First-principles data

r²SCAN run on AlFe4Ti5 [P4/mmm] finished: unscreened Drude plasma energy = 3.66 eV, lowest of the three principal unscreened plasma energies = 2.33 eV, lowest bulk plasmon energy = 15.73 eV, solar energy absorption of an opaque layer = 43 %, visible light transmittance of a 10 nm film = 22 %, hyperbolic spectral bandwidth Δ(ħω) = 0.00 eV
r2SCAN+U run on NpAgCsBr5 [C2/c] finished: Ag–Br nearest-neighbor distance = 2.69 Å, Np–Br nearest-neighbor distance = 2.90 Å, Cs–Br nearest-neighbor distance = 3.61 Å
r²SCAN run on PtMgPr2O6 [P21/c] finished: effective mass of electrons = 2.00 m₀
HSE run on Pt3LaP [P4mm] finished: calculated energy gap = 0.00 eV; vs measured: Pt3LaP (antiperovskite-based tetragonal, P4/nmm): band gap = 0 eV (a metal, no gap)
r²SCAN run on Al2Rh4CrSc [P4/mmm] finished: elastic stiffness C11 = 324 GPa, elastic stiffness C12 = 106 GPa, elastic stiffness C13 = 142 GPa, elastic stiffness C33 = 290 GPa, elastic stiffness C44 = 101 GPa, elastic stiffness C66 = 76.8 GPa
r²SCAN run on BiCa6O8 [Fm-3m] finished: average interband ε₂ between 800 and 2500 nm = 0.00
r²SCAN run on GaY2Se [Cmcm] (remark: metallic, and in good metals electrons carry most of the heat) finished: Pugh's ductility index (B/G) = 1.53, longitudinal sound velocity = 5.07 km s⁻¹, transverse speed of sound = 3.00 km s⁻¹, mean sound speed = 3.32 km s⁻¹, Debye temperature = 343 K, minimal lattice thermal conductivity (k_min) = 0.74 W/m·K
r²SCAN run on Ag2Ba6As [P21/c] finished: volume per atom = 48.8 Å³ per atom
r²SCAN run on WNd2C2 [P42/mnm] finished: DOS(EF) (with SOC) = 0.44 per eV per atom
r2SCAN+rVV10 shifted to the HSE06 gap run on C12H12HgI2N2 [P-1] finished: 589 nm refractive index along an indicatrix axis inclined at 28° to a = 1.84, n at 589 nm along the indicatrix axis 11° from the crystallographic c axis = 2.03, refractive index for 589 nm light polarised at an angle of 33° to the b-axis = 2.17
r2SCAN+rVV10 run on ZnIn2Se4 [Fd-3m] finished: conduction-band density-of-states effective mass = 0.078 m₀, effective DOS Nc (T = 300 K) = 5.5e+17 cm^-3, energy of the next conduction band above the lowest one = 0.51 eV, hole effective mass mh* = 1.1 m₀, mh* (DOS) = 7.3 m₀, valence band effective density of states Nv at 300 K = 5e+20 cm^-3
r²SCAN run on Ni2Zn3 [R-3m] finished: shear modulus = 53.6 GPa, elastic modulus (E) = 144 GPa, Poisson's ratio = 0.34, ρ = 8.66 g/cm3, incompressibility K = 150 GPa, universal elastic anisotropy (AU) = 5.6
r²SCAN run on Sn2BaO3 [C2/c] finished: conduction-band density-of-states effective mass = 2.6 m₀, effective DOS Nc (T = 300 K) = 1e+20 cm^-3, energy of the next conduction band above the lowest one = 0.73 eV, hole effective mass mh* = 0.76 m₀, mh* (DOS) = 1.9 m₀, valence band effective density of states Nv at 300 K = 6.5e+19 cm^-3
r2SCAN+rVV10 run on C11H10Cl4N2Pd [P-1] finished: effective mass of electrons = 8.20 m₀
r²SCAN run on SrTcO3 [Pm-3m] finished: mean Tc spin magnetic moment including the spin polarization it induces = 2.53 Bohr magnetons
r2SCAN+rVV10 run on BaSb2S4 [Cc] finished: effective mass of electrons = 0.91 m₀
r²SCAN run on CuRh3Sr2As4 [P-4m2] finished: CIE L* = 74, a* = 2, colour coordinate b* = 16, C*ab = 16
HSE run on AlMg2CuSe4 [I-42m] finished: calculated smallest direct band-gap energy Eg,dir = 2.72 eV, calculated band gap with SOC = 2.70 eV
r²SCAN run on Sn2MgF6 [P21/c] finished: hull distance = 27 meV atom⁻¹, crystal binding energy relative to isolated atoms = 4.36 eV/atom, ρ = 3.73 g/cm3, formation energy per atom including spin-orbit coupling = -2.849 eV/atom
r²SCAN run on CoIr2Ge4 [C2/m] finished: optical absorption per unit volume of a small spherical particle in water between 400 and 700 nm = 11 μm²/μm³, optical absorption per unit volume of a small spherical particle in water between 700 and 1350 nm = 5.7 μm²/μm³
r2SCAN+rVV10 run on Cs4ZnO3 [P21/c] finished: elastic stiffness C44 = 10.4 GPa, elastic stiffness C55 = 13.3 GPa, elastic stiffness C66 = 7.3 GPa, elastic stiffness C15 = 3.4 GPa, elastic stiffness C25 = 4.0 GPa, elastic stiffness C35 = 2.4 GPa
r²SCAN run on In2Au2PdNiZr2 [P-4m2] finished: unscreened Drude plasma energy = 4.63 eV, lowest of the three principal unscreened plasma energies = 4.48 eV, lowest bulk plasmon energy = 12.90 eV, solar energy absorption of an opaque layer = 47 %, visible light transmittance of a 10 nm film = 30 %, hyperbolic spectral bandwidth Δ(ħω) = 0.00 eV
r2SCAN+rVV10 run on C20H36I2N4NiO2 [P-1] finished: bulk elastic modulus = 12 GPa
r2SCAN+U run on Mn3Co2O8 [Pmn21] finished: μ_0M_s = 0.27 T